Calculations on an YCuS$_2$(001)/Ge(111) stack, lattice match 2 with r²SCAN+rVV10 yield an interface separation energy of 0.852 J m-2, a d$_{min}$ (film–substrate) of 2.34 angstrom and a dipole-induced potential shift at the interface of -0.519 eV. Calculations on a Ti$_2$N(110)/La$_2$SiO$_5$(100) stack with r²SCAN+rVV10 (remark: this method failed a lab check: work of separation) yield an interface separation energy of 1.55 J m-2. With r²SCAN+rVV10, we obtain for Fm-3m GdSb(100) on I4/mmm Y2BiO2(001) an interface separation energy of 1.60 J m-2, a d$_{min}$ (film–substrate) of 3.08 angstrom and a Φ(film) − Φ(substrate) of 0.0376 eV. Calculations on a Li(100)/Nb$_3$Te$_4$(10$\bar{1}$0) stack with r²SCAN+rVV10 yield an interface separation energy of 1.14 J m-2, a d$_{min}$ (film–substrate) of 2.59 angstrom and a Φ(film) − Φ(substrate) of -1.67 eV. Calculations on a Mg$_2$Si(110)/CuAlS$_2$(110) stack, lattice match 2 with r²SCAN+rVV10 yield an interface separation energy of 0.799 J m-2, a d$_{min}$ (film–substrate) of 2.30 angstrom and a dipole-induced potential shift at the interface of -1.17 eV. Calculations on a rhombohedral LaAlO$_3$(0001)/Si$_2$N$_2$O(110) stack with r²SCAN+rVV10 yield an interface separation energy of 2.15 J m-2, a d$_{min}$ (film–substrate) of 1.67 angstrom and a dipole-induced potential shift at the interface of -2.73 eV. With r²SCAN+rVV10, we obtain for a FeAl$_3$Si$_2$(001)/Cu(111) stack an interface separation energy of 2.90 J m-2, a d$_{min}$ (film–substrate) of 2.21 angstrom and a Φ(film) − Φ(substrate) of -0.413 eV. With r²SCAN+rVV10, we obtain for a Rb$_3$AuO(110)/SnWO$_4$(010) stack an interface separation energy of 0.563 J m-2, a d$_{min}$ (film–substrate) of 2.75 angstrom and a dipole-induced potential shift at the interface of -2.65 eV. Calculations on a rhombohedral GeTe(11$\bar{2}$0)/HfSiO$_4$(100) stack with r²SCAN+rVV10 yield an interface separation energy of 0.697 J m-2, a d$_{min}$ (film–substrate) of 2.05 angstrom and a dipole-induced potential shift at the interface of 0.135 eV. With r²SCAN+rVV10, we obtain for a Mg(10$\bar{1}$1)/Pd$_{16}$S$_7$(110) stack an interface separation energy of 2.92 J m-2, a d$_{min}$ (film–substrate) of 2.45 angstrom and a Φ(film) − Φ(substrate) of -1.17 eV. Calculations on a ScGe$_2$(010)/AlB$_2$(10$\bar{1}$2) stack with r²SCAN+rVV10 yield an interface separation energy of 2.26 J m-2, a d$_{min}$ (film–substrate) of 2.20 angstrom and a Φ(film) − Φ(substrate) of 1.21 eV. Calculations on an Al(111)/VIr$_3$(111) stack with r²SCAN+rVV10 yield an interface separation energy of 5.06 J m-2, a d$_{min}$ (film–substrate) of 2.56 angstrom and a Φ(film) − Φ(substrate) of -1.36 eV. Calculations on I-42d ZnGeP2(110) on Pnma YF3(010) with r²SCAN+rVV10 yield an interface separation energy of 0.256 J m-2, a d$_{min}$ (film–substrate) of 1.89 angstrom and a dipole-induced potential shift at the interface of 0.370 eV. With r²SCAN+rVV10, we obtain for P63mc CdS(11-20) on P42/mnm Bi2MgO6(100) an interface separation energy of 1.24 J m-2, a d$_{min}$ (film–substrate) of 1.61 angstrom and a dipole-induced potential shift at the interface of -0.338 eV. With r²SCAN+rVV10, we obtain for a WSe$_2$(0001)/TlAgTe(001) stack an interface separation energy of 0.294 J m-2, a d$_{min}$ (film–substrate) of 3.26 angstrom and a dipole-induced potential shift at the interface of 0.114 eV. Calculations on a Bi$_2$Te$_3$(0001)/KNdTe$_2$(0001) stack with r²SCAN+rVV10 yield an interface separation energy of 0.324 J m-2, a d$_{min}$ (film–substrate) of 3.67 angstrom and a dipole-induced potential shift at the interface of 2.53 eV.